Calculated properties

initially clean β-Si3N4(10-10) surface with 2 N replaced by 3 O at each of 3.0 sites per nm², reaction 2 N(surface) + 3/2 O2(g) → 3 O(surface) + N2(g), surface area of 1.32 nm² per cell by rev-vdW-DF2//r²SCAN+rVV10 (remark: not checked against measurements; a rebuilt layer, which a real surface needn't reach; this coverage is unstable against its neighbours, or a lower structure was missed) => mean reaction energy (from zero up to this coverage) -11.59 eV